Computed values

According to PBE+D4, Cl substituting for Te in In2CTe (R3m) (1 in 7) (remark: doubtful: it includes the strain energy of another functional's geometry) has a substitution energy of -0.61 eV.
At the PBE level, F substituting for N (site 3 of 3) in Zr6CN3 (R3) (1 in 9) shows a substitution energy of -0.41 eV.
According to PBEsol, S substituting for N in TaNbN2 (P-6m2) (1 in 24) has a substitution energy of 3.49 eV.
According to PBEsol+D3, Si substituting for In (site 6 of 6) in In3As2Sb (P1) (1 in 12) (remark: doubtful: it includes the strain energy of another functional's geometry) has a substitution energy of 0.86 eV.
At the MACE-MPA-0 (machine-learned potential) level, a Sb_P center in chalcopyrite NaPN2 (I-42d, No. 122) (on 1 of 8 sublattice sites) shows a substitution energy of 3.92 eV.
At the PBE level, a Te_As center (site 2 of 2) in ordered AlP0.5As0.5 (Cm, No. 8) (on 1 of 12 sublattice sites) shows a substitution energy of 1.15 eV.
At the LDA level, an In_W center (site 3 of 3) in TaW3S4Se4 (P3m1, No. 156) (on 1 of 9 sublattice sites) (remark: doubtful: it includes the strain energy of another functional's geometry) shows a substitution energy of 4.34 eV.
According to PBEsol, Sb substituting for Ge (2-fold site) in SnSi3C2Ge2 (Pmm2) (under +3% of biaxial strain in the (001) plane (on the ordered crystal's own axes), 1 in 8) has a substitution energy of 0.06 eV.
At the r²SCAN level, a Cd_Ga center (next to 4 Sb) in In2Ga2AsSb3 (P1, No. 1) (on 1 of 8 sublattice sites) (remark: doubtful) shows a substitution energy of 0.70 eV.
At the PET-OMAD-S (machine-learned potential) level, a Sr_K center in K2SbNbO6 (Pmm2, No. 25) (on 1 of 8 sublattice sites) shows a substitution energy of -2.90 eV.
At the r²SCAN level, Pb substituting for Al (next to 8 Al and 4 Mg) in MgAl3 (Cmmm) (1 in 24) (remark: doubtful: it includes the strain energy of another functional's geometry) shows a substitution energy of 0.93 eV.
According to LDA, a Cr_Ni center in nickel ditelluride (C2/m, No. 12) (doped at 1 in 8, biaxially strained by -0.75% in the (10-10) plane) (remark: doubtful: it includes the strain energy of another functional's geometry) has a substitution energy of 0.69 eV.
According to r²SCAN, Ti substituting for Nb in Ta2NbC3 (P-3m1) (1 in 4) has a substitution energy of -0.97 eV.
At the PET-MAD-S 1.6 (machine-learned potential) level, a Ge_Ga center in ordered Ga0.5Al0.5Sb (R3m, No. 160) (on 1 of 7 sublattice sites) shows a substitution energy of 0.80 eV.
At the PET-OMat-S (machine-learned potential) level, a Li_Zn center (site 1 of 4) in MgZn2O3 (Cm, No. 8) (on 1 of 12 sublattice sites) shows a substitution energy of 0.21 eV.
According to LDA, a N_O center (2-fold site) in monoclinic zinc tungstate (on 1 of 16 sublattice sites) (remark: doubtful: it includes the strain energy of another functional's geometry) has a substitution energy of 4.73 eV.
According to r2SCAN+D3(BJ), a Cd_Al center (site 2 of 3) in ordered Ga0.625Al0.375Se (P3m1, No. 156) (on 1 of 12 sublattice sites) has a substitution energy of 1.31 eV.
At the LDA level, a Sb_Mo center (next to 6 Te) in MoSeTe (P-6m2, No. 187) (on 1 of 8 sublattice sites) (remark: doubtful: it includes the strain energy of another functional's geometry) shows a substitution energy of 2.91 eV.
At the r²SCAN level, a S_N center (site 2 of 3) in Hf2Ti4C3N3 (C2, No. 5) (on 1 of 9 sublattice sites) (remark: doubtful) shows a substitution energy of 2.08 eV.
At the PBE+D3(BJ) level, an I_S center (next to 3 Mo) in W3MoS2Se6 (P3m1, No. 156) (on 1 of 6 sublattice sites) shows a substitution energy of 1.67 eV.
At the PBEsol level, an Al_Zn center in ordered Cd0.5Zn0.5Te (P3m1, No. 156) (on 1 of 9 sublattice sites) (remark: doubtful: it includes the strain energy of another functional's geometry) shows a substitution energy of 0.79 eV.
At the PBE level, Hf substituting for Ti in TiW (Cmmm) (1 in 16) (remark: doubtful: it includes the strain energy of another functional's geometry) shows a substitution energy of 0.45 eV.
According to PBEsol, a Se_Cl center in Rb2MoAgCl6 (Fm-3m, No. 225) (on 1 of 18 sublattice sites) has a substitution energy of 1.59 eV.
At the PBE+D3(BJ) level, an As_Te center (next to 3 Ga) in In3GaTe2Se2 (P3m1, No. 156) (on 1 of 8 sublattice sites) shows a substitution energy of 0.68 eV.
At the PET-MAD-S 1.6 (machine-learned potential) level, a Ga_Cu center in YCu (Pm-3m, No. 221) (on 1 of 16 sublattice sites) shows a substitution energy of -0.92 eV.
According to MACE-MPA-0 (machine-learned potential), a S_Te center in WMoSe2Te2 (P-6m2, No. 187) (on 1 of 8 sublattice sites) (remark: doubtful: it includes the strain energy of another functional's geometry) has a substitution energy of -0.90 eV.
At the SevenNet-0+D3(BJ) (machine-learned potential) level, a P_Se center (site 4 of 6) in Hf4SSe6Te (Pm, No. 6) (on 1 of 12 sublattice sites) shows a substitution energy of 1.38 eV.
At the PBEsol+D3 level, a La_Sr center in SrB4S7 (Pmn21, No. 31) (on 1 of 4 sublattice sites) (remark: doubtful: it includes the strain energy of another functional's geometry) shows a substitution energy of 1.00 eV.
At the MACE-MPA-0 (machine-learned potential) level, a C_N center in Zr2N (P42/mnm, No. 136) (on 1 of 8 sublattice sites) shows a substitution energy of 1.86 eV.
According to PBE, S substituting for N in Ge3N4 (I-43d) (1 in 16) (remark: doubtful: it includes the strain energy of another functional's geometry) has a substitution energy of 2.51 eV.
At the PET-OMAD-S (machine-learned potential) level, a Zn_Cu center (site 1 of 2) in Cu3SbSe4 (I-42m, No. 121) (on 1 of 12 sublattice sites) shows a substitution energy of -0.69 eV.
According to LDA, a Sn_Ga center in GaAlNP (Pmm2, No. 25) (on 1 of 8 sublattice sites) has a substitution energy of 1.29 eV.